DFT results

tetragonal Ti4V5 in I4/mmm, No. 139 | PET-OMat-S (machine-learned potential) (remark: without LO-TO splitting) | highest-frequency Γ mode without LO–TO splitting: 265 cm^-1
Nb2TaAl in P4/mmm | WC (remark: without LO-TO splitting) | highest-frequency Γ mode without LO–TO splitting: 304 cm^-1
orthorhombic SrZnSi in Pnma, No. 62 | MACE-MPA-0 (machine-learned potential) (remark: without LO-TO splitting) | highest-frequency Γ mode without LO–TO splitting: 250 cm^-1
Cd2Mg5S4Se3 in R3m | PET-OMat-S (machine-learned potential) (remark: without LO-TO splitting) | highest-frequency Γ mode without LO–TO splitting: 371 cm^-1
cubic CaGeBr6 in Fm-3m, No. 225 | DFT-PBEsol (remark: without LO-TO splitting) | highest-frequency Γ mode without LO–TO splitting: 207 cm^-1
Cd3Hg3S2Te4 in P3m1 | PET-OMat-S (machine-learned potential) (remark: without LO-TO splitting) | highest-frequency Γ mode without LO–TO splitting: 252 cm^-1
tetragonal Au3AgIn3Sb2 in I-4m2, No. 119 | DFT-PBEsol (remark: without LO-TO splitting) | highest-frequency Γ mode without LO–TO splitting: 153 cm^-1
tetragonal Nb5Mn4Ni in P4/mmm, No. 123 | PET-OMat-S (machine-learned potential) (remark: without LO-TO splitting) | highest-frequency Γ mode without LO–TO splitting: 281 cm^-1
CoNi5Ti in I4mm | EAM (force field) (remark: without LO-TO splitting) | highest-frequency Γ mode without LO–TO splitting: 307 cm^-1
NbRhAu in I4mm | MACE-MPA-0 (machine-learned potential) (remark: without LO-TO splitting) | highest-frequency Γ mode without LO–TO splitting: 175 cm^-1
tetragonal CrHfPt6 in P4/mmm, No. 123 | PET-OMat-S (machine-learned potential) (remark: without LO-TO splitting) | highest-frequency Γ mode without LO–TO splitting: 203 cm^-1
tetragonal AgCd6Sn in P4/mmm, No. 123 | PET-MAD-S 1.6 (machine-learned potential) (remark: without LO-TO splitting) | highest-frequency Γ mode without LO–TO splitting: 128 cm^-1
monoclinic GaB5N3As3 in Cm, No. 8 | PET-OMAD-S (machine-learned potential) (remark: without LO-TO splitting) | highest-frequency Γ mode without LO–TO splitting: 1362 cm^-1
monoclinic GaSbO4 in C2/m, No. 12 | PET-OMat-S (machine-learned potential) (remark: without LO-TO splitting) | highest-frequency Γ mode without LO–TO splitting: 869 cm^-1
hexagonal Zr2CrN in P63/mmc, No. 194 | PET-OMat-S (machine-learned potential) (remark: not the ground state; without LO-TO splitting) | highest-frequency Γ mode without LO–TO splitting: 475 cm^-1
orthorhombic Mg3Y2Co2 in Cmmm, No. 65 | PET-OMat-S (machine-learned potential) (remark: without LO-TO splitting) | highest-frequency Γ mode without LO–TO splitting: 246 cm^-1
rhombohedral In2S2Se in R-3m, No. 166 | r2SCAN+D3(BJ) (remark: without LO-TO splitting) | highest-frequency Γ mode without LO–TO splitting: 290 cm^-1
tetragonal HgMn6S7 in I-4m2, No. 119 | MACE-MPA-0 (machine-learned potential) (remark: without LO-TO splitting) | highest-frequency Γ mode without LO–TO splitting: 265 cm^-1
tetragonal TaRhPdZn in I-4m2, No. 119 | PET-OMat-S (machine-learned potential) (remark: without LO-TO splitting) | highest-frequency Γ mode without LO–TO splitting: 205 cm^-1
cubic NaAc2FeS6 in Fm-3m, No. 225 | DFT-PBEsol (remark: without LO-TO splitting) | highest-frequency Γ mode without LO–TO splitting: 415 cm^-1
monoclinic In2Al2BP5 in Cm, No. 8 | PET-MAD-S 1.6 (machine-learned potential) (remark: without LO-TO splitting) | highest-frequency Γ mode without LO–TO splitting: 649 cm^-1
tetragonal AgCu in P4/mmm, No. 123 | SevenNet-l3i5 (machine-learned potential) (remark: without LO-TO splitting) | highest-frequency Γ mode without LO–TO splitting: 189 cm^-1
monoclinic BeCd2Te2Se in Cm, No. 8 | DFT-r2SCAN (remark: without LO-TO splitting) | highest-frequency Γ mode without LO–TO splitting: 475 cm^-1
cubic Mn8N in Fm-3m, No. 225 | DFT-r2SCAN (remark: doubtful; without LO-TO splitting) | highest-frequency Γ mode without LO–TO splitting: 566 cm^-1
Nb3Co8Zn in P3m1 | PET-OMat-S (machine-learned potential) (remark: without LO-TO splitting) | highest-frequency Γ mode without LO–TO splitting: 367 cm^-1
tetragonal Cu5Co3PtNi in P4mm, No. 99 | EAM (force field) (remark: without LO-TO splitting) | highest-frequency Γ mode without LO–TO splitting: 296 cm^-1
Zr2Si5C7 in R3m | PET-OMat-S (machine-learned potential) (remark: without LO-TO splitting) | highest-frequency Γ mode without LO–TO splitting: 883 cm^-1
rhombohedral VSi3C4 in R3m, No. 160 | SevenNet-l3i5 (machine-learned potential) (remark: without LO-TO splitting) | highest-frequency Γ mode without LO–TO splitting: 838 cm^-1
monoclinic LaInCu2Te4 in P2/m, No. 10 | PET-OMat-S (machine-learned potential) (remark: without LO-TO splitting) | highest-frequency Γ mode without LO–TO splitting: 164 cm^-1
Zn3NbAu4 in P4/mmm | DFT-r2SCAN (remark: without LO-TO splitting) | highest-frequency Γ mode without LO–TO splitting: 187 cm^-1
tetragonal TiV5Mo2 in I4/mmm, No. 139 | DFT-PBEsol (remark: without LO-TO splitting) | highest-frequency Γ mode without LO–TO splitting: 286 cm^-1
tetragonal SbAsSe in P4/nmm, No. 129 | DFT-PBEsol (remark: without LO-TO splitting) | highest-frequency Γ mode without LO–TO splitting: 134 cm^-1